First-principles data

SbNi$_{2}$GaO$_{6}$ (R3, no. 146)
functional: DFT-LDA
net magnetization: 0.00 μB/atom

C$_{6}$H$_{8}$B$_{2}$O$_{4}$ (P$\bar{1}$, no. 2), biaxially strained by +1.2% in the (010) plane
functional: r2SCAN+D4
theoretical minimum direct energy gap: 3.756 eV

Au$_{7}$In$_{2}$Ga$_{2}$ (C2/m, no. 12), biaxially strained by -0.5% in the (001) plane
functional: DFT (PBEsol)
a: 11.97 Å
lattice constant b: 8.818 Å
c-axis lattice parameter: 4.255 Å
calculated density: 13.64 g/cm³
mean nearest-neighbour distance: 2.624 Å
min. Ga–1NN distance: 2.558 Å

ZrRu$_{8}$ (I4/mmm, no. 139)
functional: r2SCAN meta-GGA
DOS near E$_{F}$ (about ±0.2 eV): 1.082 states/eV per atom